crystal & symmetry & case & method & remark & result \\
\hline
T-phase (P42/nmc) Hf₀.₅Zr₀.₅O₂ (101) film with 6 layers of metal ions and vacuum on both sides & - & indexed on a 3.6 × 3.6 × 5.2 Å cell, Hf and Zr in alternate planes, with 2 H2O taken up on each face, doped with 2 Gd for Hf and 1 O vacancy per 45 Å² cell, dopants in the second cation layer at the face with the higher vacuum level before doping & LDA on r2SCAN+rVV10 geometries & the same calculation in r2SCAN+rVV10 missed its lab check; includes a lasting rearrangement of the host; includes a move of the O vacancy to the surface & segregation energy referenced to dopants in the middle of the film (negative when segregation is favored) -0.026 eV per Gd \\
wurtzite AlN & - & C(N)-V(Al) associate, net magnetization 1 μB (q = +1), 0 μB (q = 0), metastable geometry for q = +1 & DD-r2SCAN & it has rearranged away from the named sites; one charge is never the lowest (negative U); the same atoms are lower as another defect; such values missed their lab check & vertical optical emission energy, conduction band to defect, charge +1 before capture 3.00 eV; vertical excitation energy from the defect level to the CBM, initial charge state 0 4.96 eV; Eem for hole capture at q = 0 (vertical, if radiative) 1.69 eV; E_opt (vertical), hole photoionization to the valence band from charge +1 3.65 eV \\
Rh(Me-amd)(CO)·HBr reactant complex preceding gas-phase oxidative addition to give RhH(Me-amd)Br(CO) & - & singlet; Me-amd: N,N'-dimethylacetamidinate & ωB97X-D3(BJ) & - & bromine–hydrogen distance for the bond that the reaction cleaves 1.43 Å; Br–H Mayer BO (bond cleaved in the reaction) 0.94; Rh–Br distance (bond formed in the reaction) 2.49 Å; Mayer bond order of the Rh–Br bond formed in the reaction 0.46; Rh–H distance (bond formed in the reaction) 3.09 Å; Mayer bond order of the Rh–H bond formed in the reaction 0.00 \\
pristine GaP(110) surface & - & etch step *GaF2 + HF(g) → *GaF2-F + H (on 1 P), where F is shared with Ga (HF splitting its H-F bond; once the site has reacted with 2 HF), 1.25 nm² surface cell & r2SCAN+rVV10 & - & bond distance of the new Ga–F bond in the final state 1.96 Å \\
octafluorocyclobutane adsorbed on bare GaAs(110) & - & coverage 0.74 per nm², intact & HSE06-D3//r2SCAN+rVV10 & the same calculation in r2SCAN+rVV10 missed its lab check & E_ads (negative for stable adsorption) -0.35 eV \\
bilayer of GaSe-type Ga2SSe (S-Ga-Ga-Se from the bottom) on GaS in AbbA BccB stacking & - & bottom-up stacking notation, uppercase anions, strained into a commensurate 1×1 cell & rev-vdW-DF2 & not checked against measurements & vacuum-aligned VBM (upper-side vacuum) -5.844 eV; vacuum-aligned CBM (top-side vacuum reference) -4.004 eV \\
HfF₄ (amorphous) & - & ligand transfer F* + B(CH3)3 → CH3* + BF(CH3)2, which hands CH3 to a top Hf atom (originally bonded to 6 F), 1.39 nm² surface cell & r2SCAN+rVV10 & one site of one small amorphous model & carbon-hafnium distance in the transition-state geometry, for the bond that forms 2.23 Å; boron-fluorine distance in the transition-state geometry, for the bond that forms 1.45 Å; interatomic B-C distance in the activated complex (bond cleaved by the reaction) 2.42 Å; interatomic F-Hf distance in the activated complex (bond cleaved by the reaction) 2.17 Å; lower bound on the magnitude of the transition-state imaginary frequency 118 cm⁻¹ \\
amorphous 3:2:1 indium-gallium-zinc oxide & - & O atom (bonded to 1 In and 2 Ga; 3.82 Å from the defect) at an O vacancy holding one H (charge +1; as H on metal; the missing O was bonded to 1 In, 1 Ga and 1 Zn; nearest metals Ga at 1.7 Å, In at 2.0 Å, Zn at 3.2 Å, Ga at 3.2 Å and In at 3.7 Å) & LAK on r2SCAN geometries & such values missed their lab check; a learned potential made the glass; includes a lasting rearrangement of the glass & ¹⁷O C_Q 5.22 MHz \\
wurtzite ZnO & P63mc & Cu on Zn's site, charge +1, 2 unpaired electrons, no free-carrier scattering, averaged over directions & r2SCAN + T-matrix and Boltzmann transport & this method missed its lab check on dopants that give free carriers; the defect's scattering is probably a little low; leaves out scattering by the defect's spin or reorientation; the change in the bonds probably reaches beyond the atoms calculated; sensitive to a small gap between the defect's levels & concentration of defects at which the phonon thermal conductivity at 300 K falls by 10% 4.6e+19 cm⁻³; concentration of defects at which the phonon thermal conductivity at 300 K falls by 50% 6.4e+20 cm⁻³ \\
beta-N₄Si₃ & - & Cd(Si) defect, charge 0, spin 1, about Cs symmetry, nucleus: N with 3 Si at 1.72 to 1.73 Å, 4.8 Å from the atom with the most spin, mean of 2 alike & HSE06 hybrid DFT & - & smallest-magnitude principal value of the ¹⁴N hyperfine tensor 0.05 MHz; ¹⁴N principal hyperfine coupling constant (middle by magnitude) 0.09 MHz; A(¹⁴N) principal value (largest in magnitude) 5.01 MHz; part of the ¹⁴N hyperfine constant a_iso due to core-electron spin polarization -1.55 MHz \\
bare W(110) & - & F atom (bonded to W of the surface) of reacted hexafluorobutadiene (split into 3 × F (on W) and C4F3 (on W)), coverage 0.88 per nm² & r2SCAN ΔSCF on r2SCAN+rVV10 geometries & not checked against measurements; other products may be lower & EB(F 1s) plus adsorbate-free surface work function, minus EB of F bonded to C in gaseous C₄F₆ (F–C 1.31 Å) -6.14 eV; initial-state part of the F 1s shift (relative to F bonded to C in gaseous C4F6, F-C 1.31 Å, after adding the adsorbate-free surface's work function) -2.21 eV; final-state (screening) part of the F 1s shift (relative to F bonded to C in gaseous C4F6, F-C 1.31 Å, after adding the adsorbate-free surface's work function) -3.93 eV \\
thermal ALD of CoSi2 on Co/Si-terminated CoSi2(110) from Co(acac)2, then SiCl4, then H2 & - & doses: 10 Pa for 2 s then 100 Pa for 10 s then 100 Pa for 10 s, with 5 s purges, acac: acetylacetonate & a mean-field microkinetic model on rev-vdW-DF2 (worse than guessing on published processes) & this model missed its lab check; the model has no sink for the precursor's carbon, so any that stays limits growth; some by-products' volatility is assumed; saturation is unsure, as dense layers rebuild the surface; no growth of CoSi2, with solid SiO2 favoured; that may be false, as this functional puts deposition too far uphill & net growth per cycle (GPC) of Co at 100 °C 0.00 atoms/nm²; net growth per cycle (GPC) of Si at 100 °C -0.0065 atoms/nm²; net growth per cycle (GPC) of Co at 200 °C 0.00 atoms/nm²; net growth per cycle (GPC) of Si at 200 °C 0.013 atoms/nm²; net growth per cycle (GPC) of Co at 400 °C 0.00 atoms/nm²; net growth per cycle (GPC) of Si at 400 °C 0.0062 atoms/nm² \\
amorphous ternary oxide containing indium and zinc in a mole ratio of 1 to 1 & - & In atom (bonded to 6 O; 2.70 Å from the defect) at interstitial H (charge +1; as a hydroxyl; nearest metals Zn at 2.2 Å, In at 2.6 Å, In at 2.7 Å, In at 2.7 Å and In at 2.9 Å) & r2SCAN meta-GGA & not checked against measurements; a learned potential made the glass; without the cell's charged background, about 0.2 eV higher per unit of positive charge; with the core hole its sign may differ & initial-state In 1s core-level binding energy shift relative to the In average in the defect-free film 0.06 eV; initial-state contribution to the In 1s binding energy shift, referenced to the same atom with no defect present 0.13 eV \\
4H-CSi & P6₃mc & Re(Si) defect, lowest-energy configuration for each charge state & r2SCAN meta-GGA & not checked against measurements & Ω_rel for q = +1 with EF at the valence-band maximum 6.2 Å³; trace of the relaxation volume tensor for q = +1, EF at the CBM 6.6 Å³; slope of defect formation energy vs. (001) biaxial tensile strain, charge state +1, Fermi level at VBM -217 meV/%; first derivative of the defect formation energy with respect to tensile strain, [100] uniaxial stress, q = +1, Fermi level pinned at the top of the valence band -87 meV/% \\
La₂O₃(0001) (hexagonal phase, clean surface) & - & surface O atom (bonded to 4 La; 0.8 Å below the adsorbate-free surface's top heavy atom) beside reacted HCOOH (split into CHO2 (on La) and H (on O)), areal coverage of 0.83 per square nanometer & r2SCAN ΔSCF on r2SCAN+rVV10 geometries & its lab check passed, but had no case like this; the substrate's O line converged slowly; other products may be lower & O 1s BE shift from the substrate line (initial-state part only) -0.27 eV \\
hydroxylated monoclinic ZrO2(-111), with 4.5 bridging OH per nm² & - & C atom (bonded to 3 H and Si; one of 3 alike) of intact adsorbed SiMe3(OMe), coverage 0.75 per nm² & PBEsol ΔSCF on r2SCAN+rVV10 geometries & not checked against measurements; a bond of the surface opens & ΔEB(C 1s) relative to C bonded to 3 H and Si in the free SiMe3(OMe) molecule -0.29 eV \\